Computed values

According to transition-state theory on r²SCAN+rVV10, the reaction C3H4F3S* → C3H3F3 + S* + H* at a full inhibitor layer of CF3C2H4SH (bound by CF3C2H4SH + OH* → C3H4SF3* + H2O; 3.3 per nm²) on a-HfO2 with a surface OH coverage of 6.7 per nm² (surface cell area 1.19 nm²) (remark: this method missed its lab check on layers' densities and losses; one patch of a glass that a learned potential made; the loss may only thin the layer; with estimated vibrations) has a log10 of the net rate per site in s⁻¹, ignoring competing reactions (150 °C) of -8.3, a log10 of the net rate per site in s⁻¹, ignoring competing reactions (250 °C) of -4.3, a log10 of the net rate per site in s⁻¹, ignoring competing reactions (350 °C) of -1.6 and a log10 of the net rate per site in s⁻¹, ignoring competing reactions (450 °C) of 0.4.
According to transition-state theory on rev-vdW-DF2//r²SCAN+rVV10, the reaction Ru(tmm)(CO)3 → Ru(tmm)(CO)2* + CO* (Ru(tmm)(CO)3 = tricarbonyl(trimethylenemethane)ruthenium) at a full inhibitor layer of imidazole (bound by imidazole → C3H3N2* + ½ H2; 3.9 per nm²) on pristine TiN(100) (supercell area 1.78 nm², p_gas = 10 Pa) (remark: not checked against measurements; from a constrained structure, not a true saddle; other bonds change too; the inhibitors move aside, over an unknown barrier; the product can fall back, so it assumes a further step that takes 1 s; with estimated vibrations) has a log10 of the net rate per site in s⁻¹, ignoring competing reactions (150 °C) of -28.0, a log10 of the net rate per site in s⁻¹, ignoring competing reactions (250 °C) of -25.2 and a log10 of the net rate per site in s⁻¹, ignoring competing reactions (350 °C) of -23.3.